At the r2SCAN level, Sc3NiIr (space group Pmmn) shows an absorption of a small sphere in water (400 to 700 nm) of 15 μm²/μm³ and an absorption of a small sphere in water (700 to 1350 nm) of 5.9 μm²/μm³.
At the r2SCAN level, Ca₃Sn₄Zn₂ (space group C2/m) shows an absorption of a small sphere in water (400 to 700 nm) of 9.5 μm²/μm³ and an absorption of a small sphere in water (700 to 1350 nm) of 3.2 μm²/μm³.
At the r2SCAN level, MgPd6Cu2 (space group P42/mnm) shows an absorption of a small sphere in water (400 to 700 nm) of 20 μm²/μm³ and an absorption of a small sphere in water (700 to 1350 nm) of 4.2 μm²/μm³.
At the r2SCAN level, AgGa₃Y₂ (space group Fmmm) shows an absorption of a small sphere in water (400 to 700 nm) of 18 μm²/μm³ and an absorption of a small sphere in water (700 to 1350 nm) of 6.4 μm²/μm³.